Task: estimate the PBE+D3 result for a cerium substitutional on silicon in beta-trisilicon tetranitride [#176] (1 of 12 replaced) (remark: doubtful: it includes the strain energy of another functional's geometry).
Answer: substitution energy 3.00 eV